DFT results

With r²SCAN+rVV10, we obtain for Cs<sub>2</sub>PbBi<sub>2</sub>(120) surface (#72) a specific surface energy of 0.21 J/m2.